At the transition-state theory on r2SCAN+rVV10 level, the reaction N-H* + MoCl5 → N-MoCl4* + HCl on AlN(0001) with 3/4 ML NH$_{2}$ and 1/4 ML NH$_{3}$ on the top-layer Al atoms (1.00 nm² surface unit cell, gas-phase pressure of 10 Pa) (remark: this method missed its lab check on sticking probabilities; a lower path may exist; a proton moves first, over the path's highest saddle; includes a surface proton's move; other bonds change too; the polar slab has an unscreened field) shows a log10 of net reaction events per site per second at 150 °C, disregarding competing reactions of 1.5, a log10 of net reaction events per site per second at 250 °C, disregarding competing reactions of 1.0, a log10 of net reaction events per site per second at 350 °C, disregarding competing reactions of 0.6 and a log10 of net reaction events per site per second at 450 °C, disregarding competing reactions of 0.4.
According to rev-vdW-DF2, Pd grown pseudomorphically on Nb(100) (remark: the same calculation in r2SCAN+rVV10 missed its lab check on wetting) has a ΔE$_{f}$ (ML 1) per atom vs. unstrained bulk metal, negative for wetting of -1.22 eV, a film growth energy per atom for monolayer 2, referenced to the relaxed bulk metal of -0.19 eV, a film growth energy per atom for monolayer 3, referenced to the relaxed bulk metal of 0.17 eV, a formation energy of the first monolayer per unit area, from the bulk metal and the bare substrate of -1.80 J/m², a −E$_{ads}$ per atom for the first monolayer, relative to free atoms (positive = bound) of 5.24 eV and a burial energy per atom of the first monolayer, below the substrate's top layer of 1.35 eV.
According to r2SCAN, interstitial H in a stack of amorphous ZrO2 between TiN(001) electrodes (8.4 Å from the electrode's outer plane at interface 1, in the amorphous ZrO2, 8.6×10¹³ per cm²) (remark: one site in one model; includes a wider rearrangement of the stack; only one void was searched; not checked against measurements) has a formation energy with the electron reservoir at the electrode Fermi level and H$_{2}$ molecules as the atomic reservoir of -0.64 eV.
According to PBEsol, a pair made of carbon at a substitutional site and the vacancy in Si (minimum-energy geometry along the jump path) (remark: a rival form or path lies close; the same calculation in r2SCAN missed its lab check) has a lowest eigenvalue of the elastic dipole tensor in charge state 0 (positive for lattice expansion) of -32.4 eV, a second-largest principal component of the elastic dipole tensor for charge state 0 (positive if the defect expands the lattice) of -19.4 eV and a P$_{1}$ in the 0 charge state (elastic dipole principal values ordered P$_{1}$ ≥ P$_{2}$ ≥ P$_{3}$, positive for dilatation of the crystal) of -7.7 eV.
According to r2SCAN+rVV10, the reaction O-H* + MoCl5 → O-MoCl4* + HCl at a full inhibitor layer of butylphosphonic acid (bound by BuPO3H2 + OH* → PC4H10O3* + H2O; 0.7 per nm²) on amorphous SiO$_{2}$ with a methylated surface, used as a model of SiOCH, having 2.8 Si-CH$_{3}$ and 1.4 OH per square nanometer (1.45 nm² supercell) (remark: not checked against measurements; one patch of a glass that a learned potential made; the slab may have a lower form) has a transition-state level, with the zero of energy at the separated reactants of 1.61 eV, a transition-state energy relative to the adsorbed state of 3.03 eV, a change in transition-state energy on inhibition, inhibited minus uninhibited, most favourable site on each surface of 1.76 eV, a reaction energy before product desorption, relative to the separated reactants of 0.61 eV and a reaction energy including product desorption, relative to the separated reactants of 0.94 eV.
According to rev-vdW-DF2//r2SCAN+rVV10, atomic H adsorbed on GaAs(100)-(2×2), ending in As-S pairs (areal density of adsorbates: 0.78 nm⁻²) (remark: not checked against measurements; a bond of the surface opens) has an adsorption energy, defined as E(adsorbate/surface) − E(surface) − E(free adsorbate) of -1.92 eV and an adsorption energy referenced to half a gas-phase H$_{2}$ molecule of 0.51 eV.
According to HSE06, a gallium vacancy in GaP (charge 0, spin 3/2, about Td symmetry, nucleus: P with 3 Ga at 2.36 Å, with the most spin, mean of 4 alike) has a spin density integrated over the atom's Voronoi cell of 0.533 electrons, a spin-up minus spin-down s occupation in the atom's PAW sphere of 0.028 electrons and a p-projected spin magnetization within the atom's PAW sphere of 0.282 electrons.
According to rev-vdW-DF2, the reaction CH2CHCCH* + O* → CHCHCCH* + OH* on Ir(211) (remark: not checked against measurements) has a reaction energy with each species adsorbed separately of 0.08 eV.
At the r2SCAN on HSE06 geometries level, an oxygen vacancy in hexagonal GeO$_{2}$ (charge +1, spin 1/2, about C1 symmetry, nucleus: O with 2 Ge at 1.74 to 1.77 Å, 1.77 Å from the atom with the most spin, the lower in isotropic coupling's size of 2 such) (remark: this charge is never the stable one; in a test radical the isotropic part was over 25% off the all-electron value) shows a ¹⁷O isotropic hyperfine coupling constant of -32.0 MHz and an anisotropic ¹⁷O hyperfine coupling constant b (A∥ = a + 2b) of -22.9 MHz.
According to r2SCAN+rVV10//rev-vdW-DF2, CH$_{3}$CCH* on mixed Ru/Si-terminated RuSi(110) (CsCl structure) (remark: the same calculation in rev-vdW-DF2 missed its lab check on binding energies) has a harmonic free energy of adsorption at 10 Pa and 200 °C of -0.56 eV, a harmonic free energy of adsorption at 10 Pa and 300 °C of -0.29 eV and a harmonic free energy of adsorption at 10 Pa and 400 °C of -0.02 eV.
At the r2SCAN+rVV10 + transition-state theory with a kT/h prefactor level, a Ga dangling bond (backed by two As and one O) near the interface of Al2O3 on Ga-terminated GaAs(001) (0.5 Å into the GaAs from interface 2, the lower cation-terminated (001) face of GaAs against Al2O3, total charge 0, reaction: Ga• + H2 → Ga-H + H) (remark: one path at one site in one model; the released atom ends up bonded, not free; not checked against measurements) shows an order of magnitude, log10(k/s⁻¹), of the forward rate with zero-point vibrational energy correction at 125 °C of 6.8, an order of magnitude, log10(k/s⁻¹), of the forward rate with zero-point vibrational energy correction at 400 °C of 9.5, a log10 of the backward rate constant in s⁻¹, including ZPE correction, at 125 °C of 8.0 and a log10 of the backward rate constant in s⁻¹, including ZPE correction, at 400 °C of 10.2.
According to PBEsol, off-center N on Si's site in Ru2Si (space group Pnma) (remark: not checked against measurements) has an E$_{f}$ − E$_{f}$,min for N sites, Ru-rich limit bounded by zero native defect formation energy of 0.47 eV, an E$_{f}$ − E$_{f}$,min for N sites, Si-rich limit bounded by zero native defect formation energy of 1.82 eV and a formation energy above that of the most favorable N site, for chemical potentials at the middle of their allowed range of 1.14 eV.
According to LAK on r2SCAN geometries, an O atom (bonded to 2 In and 1 Ga; 2.85 Å from the defect) at an O vacancy holding two H (charge +2; as one H on metal and a hydroxyl; the missing O was bonded to 2 Ga and 1 Zn; nearest metals Ga at 1.8 Å, Ga at 1.9 Å, Zn at 2.5 Å, Zn at 3.9 Å and Ga at 3.9 Å) in amorphous InGaZnO4 (remark: such values missed their lab check; a learned potential made the glass) has a C_Q (e²qQ/h) of ¹⁷O of 4.32 MHz.
According to r2SCAN+rVV10, the 180° domain wall on (010) in polar orthorhombic (Pca21) HfO2 (with the tetragonal pattern kept and the polar layers shifted by half a cell, at +1% biaxial strain across the polar axis) (remark: not checked against measurements) has a γ$_{DW}$ of 368.9 mJ/m², a barrier for the whole wall to move one step, with oxygen staying in its cation tetrahedron of 35.4 mJ/m², a ΔP across the domain wall with O confined to its cation tetrahedron of 101.3 μC cm⁻² and an interfacial expansion normal to the DW of 8 pm.
According to transition-state theory on optB88-vdW//r2SCAN+rVV10, the reaction O-H* + HfCl4 → O-HfCl3* + HCl at a full inhibitor layer of acetic acid (bound by AcOH + OH* → C2H3O2* + H2O; 5.4 per nm²), less one molecule per cell, on amorphous Al2O3 with 7.2 OH per nm² (1.11 nm² cell, gas at 10 Pa) (remark: not checked against measurements; one patch of a glass that a learned potential made; the reference layer relaxed to a lower form; the slab has a lower form; with estimated vibrations) has a k$_{B}$ T² d ln k/dT for the reaction from the adsorbed state at 250 °C of 1.84 eV, a log10 of the forward rate constant from the adsorbed state (s⁻¹) at 250 °C of -4.6 and a log10 of the reaction probability at 250 °C of -6.4.
At the rev-vdW-DF2 level, Mo(C6H6)2 adsorbed on Mo(110) precovered with 9.1 O per nm² (1.75 nm² cell) (remark: this method missed its lab check on clean surfaces) shows an energy of adsorption (negative = exothermic) of -1.80 eV and a change in adsorbate binding energy from the clean surface (positive = weakened, negative = strengthened) of 0.23 eV.
At the LDA level, anatase TiO2 with 5 Zr for Ti in 8 formula units (one quasi-random cell, stress-free, space group P2, the ideal anatase cell's axes a ≤ b) (remark: not checked against measurements; includes local shifts around the defects) shows a mean polar off-centring of titanium along the a axis of 0.005 Å, an average Ti polar off-centering along b of 0.005 Å, an average c-axis polar displacement of titanium atoms of 0.000 Å and a P$_{ion}$ (formal charges) of 0.1 μC cm⁻².
At the PBE0-D3(BJ)//ωB97X-D3(BJ) level, GeH$_{2}$(OH$_{2}$)(g) dissociating to GeH$_{2}$(g) and H$_{2}$O(g) (remark: not checked against measurements) shows a bond dissociation energy (BDE) at 0 K of 0.52 eV.
According to RPBE, Pd_3 cluster on the bare TiN(111) surface with Ti as the outermost layer (lowest-energy structure found, unreacted with the surface) (remark: the same calculation in r2SCAN+rVV10 missed its lab check; the slab's magnetism may be an artefact; this method wrongly makes the bulk metal magnetic) has an energy per atom relative to the bulk metal of -0.97 eV.
At the r2SCAN on r2SCAN+rVV10 geometries level, one Ar atom in hydrogenated amorphous silicon carbonitride (SiCN:H) with 39% H (modelled as Si36N22C28H54) (at one cell's bottleneck, centred 2.02 Å from the nearest atom of the undisturbed glass, closest contact Ar to H 2.22 Å) (remark: not checked against measurements; the glass is a bond-switching model) shows an activation energy for permeation, from the gas phase to the top of the easiest path through the glass of 0.82 eV and a migration barrier from the lowest-energy site to the highest saddle point on the most favorable path through the glass of 0.71 eV.
At the PBEsol on rescaled r2SCAN geometries level, a suspended 1.97 nm diameter [110]-oriented nanowire of cubic NiSi$_{2}$ (space group Fm$\bar{3}$m, No. 225) (89 atoms per unit cell, composition Ni$_{30}$Si$_{59}$) shows a density of states at the Fermi level of 0.261 states/(eV atom).
According to PBEsol on r2SCAN geometries, interstitial Cu at the coherent twin boundary on (111) in C (space group Fd-3m) (charge +1) (remark: not checked against measurements) has a defect–fault interaction energy at the energetically preferred fault site, negative if attractive of -1.123 eV.
According to HSE06 + Boltzmann transport with a constant mean free path, orthorhombic TaPtTe$_{5}$ (space group Cmcm, No. 63) (r²SCAN geometry, a < b < c setting) (remark: the same calculation in r2SCAN missed its lab check; without dispersion, so weakly bound layers or chains may lie too far apart; so anisotropic that a polycrystal's value can lie far from the mean; numerically unsure, as it hardly conducts in one direction) has a Hall carrier concentration n$_{H}$ at 295 K (from the magnitude of the mean R$_{H}$) of 0.245 ×10²² cm⁻³.
At the r2SCAN+rVV10 level, a free-standing rutile (P42/mnm) SnO$_{2}$(100) slab with 6 cation layers (2×1 cell, with 1 × (O replaced by 2 F) on each face per 30 Å² cell) (remark: not checked against measurements) shows an average bond length d$_{avg}$ in cation layer 1 from the surface (mean of both sides of the slab) of 2.031 Å, an average bond length d$_{avg}$ in cation layer 2 from the surface (mean of both sides of the slab) of 2.060 Å and an average bond length d$_{avg}$ in cation layer 3 from the surface (mean of both sides of the slab) of 2.061 Å.